| Compound | Symmetry | Case | Method | Remark | Result |
|---|---|---|---|---|---|
| Ga3PAsSb | P3m1 | neutral Ga vacancy (next to 3 As and 1 Sb), 24-atom cell | PBEsol+D3 | doubtful | net spin moment of the cell 0.129 μB; largest spin moment on one atom 0.023 μB |
| CaGa4O7 | C2/c | neutral Ga vacancy (VGa) (site 2 of 2), cell size N_atoms = 24 | HSE06@PBE | doubtful | calculated widest gap near the Fermi level 2.052 eV |
| In3Ga4AlP8 | Pm | - | DFT (PBE) | - | lattice constant a 6.961 Å; lattice constant b 4.007 Å; lattice constant c 13.30 Å |
| Ge5SiN8 | Pm | neutral N vacancy (VN) (site 7 of 8), 28-atom supercell, elemental reference states | DFT (PBEsol) | - | formation energy 2.55 eV |
| rock-salt HfN | Fm-3m | (001) surface, 13.5 Å film | r2SCAN+SOC | - | density of states within about 0.2 eV of the Fermi level 0.258 states/eV per atom |
| Al4P3As | R3m | - | r2SCAN meta-GGA | - | calculated widest gap near the Fermi level 1.682 eV; calculated gap between filled and empty levels 1.682 eV |
| HfSnO4 | P21/c | (010) surface, 9.6 Å film | DFT (PBEsol) | - | surface energy 1.38 J/m² |
| PdNi5 | - | thin film exposing the (100) face, film thickness ~8 Å, {110}-oriented with respect to the parent cubic axes | DFT (PBEsol) | - | magnetic moment 0.64 μB per atom |
| WSiC2 | Pmn21 | (010) surface, 19.9 Å film | DFT (PBEsol) | - | work function 4.50 eV |
| InBr | Cmcm | sheet, 3 layers | rev-vdW-DF2 | - | mean distance to the nearest neighbour 3.030 Å; height between the outermost atoms 15.90 Å; mean spacing of the layers 6.179 Å |
| In2AlAs2Sb | P3m1 | Mg replacing In (MgIn) (next to 3 As and 1 Sb), 25% Mg-doped, at a (0001) biaxial strain of -1.6% (ordered structure's axes) | r2SCAN meta-GGA | doubtful | net spin moment of the cell 0.188 μB; largest spin moment on one atom 0.039 μB |
| Li2PdGa | F-43m | (110) face, 8.5 Å thick film | DFT (PBE) | - | surface energy 0.99 J/m² |
| InGa2AlO6 | R3 | Ti replacing In (TiIn), 1/4 substitution | DFT-LDA | - | lattice constant a 5.017 Å; lattice constant c 13.48 Å; mean distance from the doped site to its 6 nearest neighbours 2.045 Å; change in volume per atom -0.819 % |
| GaBAl10N12 | P1 | - | PBE0 | - | calculated band gap 5.77 eV |
| Ga3Nb3N8 | Pm | - | DFT (PBE) | - | volume 14.3 Å³ per atom |
| trigonal magnesium bismuthide | - | (11-20) face, 9.3 Å thick film | DFT (PBEsol) | - | surface energy 0.52 J/m² |